{"compound": "[Si(C6H4O2)2(OH)2]²⁻ anion in water", "system": "octahedral, singlet, ligand bound by 4 phenolic O; ligand, in any protonation state: catecholate", "method": "ωB97M-V/SMD//B3LYP-D4 with no outer waters", "lowest Wiberg bond order from Si to the ligand's phenolic O": 0.47, "highest Wiberg bond order from Si to the ligand's phenolic O": 0.48, "Wiberg bond order from Si to hydroxide": 0.58}